At the GFN1-xTB (tight binding) level, CoNi$_{3}$Si$_{8}$ (#123) (remark: doubtful: it relaxed to a cell whose proportions differ from the given one's by over 8%) shows a V/N of 14.7 Å³ per atom.